Calculated properties

Task: estimate the MS1 result for a neutral interstitial hydrogen atom in NbRhPtZn [No. 119] (cell size N$_{atoms}$ = 32).
Answer: density of states within about 0.4 eV of the Fermi level 0.463 states/eV per atom

Q: What does r²SCAN+rVV10 give for TiNb$_3$Co$_8$ [No. 156] (remark: doubtful)?
A: The density of states within about 0.4 eV of the Fermi level is 1.208 states/eV per atom, the spin polarisation near the Fermi level is -21.08 % and the largest spin moment on one atom is 1.784 μB.

Task: estimate the r2SCAN result for VGe$_2$ (vanadium digermanide) [No. 180].
Answer: density of states within about 0.4 eV of the Fermi level 0.495 states/eV per atom

Q: What does r2SCAN give for neutral antisite calcium on the ruthenium sublattice in CaRu$_2$BGe$_2$ [No. 123] (cell size N$_{atoms}$ = 24)?
A: The density of states within about 0.4 eV of the Fermi level is 0.294 states/eV per atom.

Q: What does r²SCAN+rVV10 give for a gold-for-nickel substitution in Cr$_3$Ni [No. 223] (1/8 substitution)?
A: The density of states within about 0.4 eV of the Fermi level is 1.286 states/eV per atom.

Q: What does PBEsol give for an iridium-for-niobium substitution (7-fold site) in Nb$_5$Te$_4$ [No. 87] (1/15 substitution)?
A: The density of states within about 0.4 eV of the Fermi level is 0.626 states/eV per atom.

Task: estimate the LDA result for the neutral calcium self-interstitial in Ca$_2$Mg$_5$Y [No. 139] (cell size N$_{atoms}$ = 32).
Answer: density of states within about 0.4 eV of the Fermi level 0.655 states/eV per atom

Task: estimate the r2SCAN result for Bi substituting for Sb in La3Co3Sb [P63/m] (1 in 4) (remark: doubtful: the cells may differ in a second way, such as a distortion that only some of them made, so their differences needn't come from the stated change).
Answer: density of states within about 0.4 eV of the Fermi level 0.831 states/eV per atom, spin polarisation near the Fermi level -34.19 %, net spin moment of the cell 10.88 μB and largest spin moment on one atom 1.695 μB

Task: estimate the HISS result for a tungsten-for-hafnium substitution (site 3 of 4) in Hf$_4$TaNb$_3$N$_8$ [No. 6] (1/8 substitution).
Answer: density of states within about 0.4 eV of the Fermi level 0.171 states/eV per atom

Q: What does r²SCAN+SOC give for Ba2Pd4AuGe3 [P-4m2]?
A: The density of states within about 0.4 eV of the Fermi level is 0.514 states/eV per atom.

Task: estimate the HSE06 result for neutral antisite silicon on the niobium sublattice in TiSiNbGe$_3$ [No. 5] (cell size N$_{atoms}$ = 36).
Answer: density of states within about 0.4 eV of the Fermi level 0.293 states/eV per atom

Task: estimate the r2SCAN result for V5Se8 [C2/m].
Answer: density of states within about 0.4 eV of the Fermi level 0.347 states/eV per atom, spin polarisation near the Fermi level 93.84 % and largest spin moment on one atom 1.996 μB

Task: estimate the vdW-DF2 result for an indium-for-gallium substitution in MgAu$_2$Ga [No. 194] (1/8 substitution).
Answer: density of states within about 0.4 eV of the Fermi level 0.228 states/eV per atom

Q: What does PBEsol give for the neutral bismuth self-interstitial in Y$_6$PdBi$_2$ [No. 157] (cell size N$_{atoms}$ = 27) (remark: doubtful: a label or description may not fit the structure that was computed)?
A: The density of states within about 0.4 eV of the Fermi level is 1.090 states/eV per atom.

Q: What does r²SCAN+D3(BJ) give for Sc$_2$InS [No. 166]?
A: The density of states within about 0.4 eV of the Fermi level is 0.460 states/eV per atom.

Task: estimate the r2SCAN result for a neutral tungsten vacancy defect (site 1 of 2) in W$_3$MoSi$_8$ [No. 123] (cell size N$_{atoms}$ = 48).
Answer: density of states within about 0.4 eV of the Fermi level 0.143 states/eV per atom